Cs$_3$CaCe$_3$S$_8$ (space group R-3m, rhombohedral) by r2SCAN+rVV10 → d(log moment)/d(log volume) 0.42, incompressibility K 37.0 GPa
V2RuN (space group R3m) by r2SCAN → V-3d N(E$_F$) per eV per V atom 0.68, Ru-4d N(E$_F$) per eV per Ru atom 0.52, N-2p N(E$_F$) per eV per N atom 0.052
CaY$_2$F$_8$ (space group Fmm2, orthorhombic) by r2SCAN → number of electrons in occupied 4d states per Y atom 0.9, barycentre of the filled part of the Y 4d band referenced to the valence band edge E$_v$ -2.11 eV, number of electrons in occupied 2p states per F atom 5.6, barycentre of the filled part of the F 2p band referenced to the valence band edge E$_v$ -1.33 eV
ErNiAl (space group P-62m, hexagonal) by r2SCAN → number of electrons in occupied 5d states per Er atom 2.3, occupied Er 5d band center relative to the Fermi level -2.32 eV, number of electrons in occupied 3d states per Ni atom 8.9, occupied Ni 3d band center relative to the Fermi level -1.98 eV, number of electrons in occupied 3p states per Al atom 2.3, occupied Al 3p band center relative to the Fermi level -2.75 eV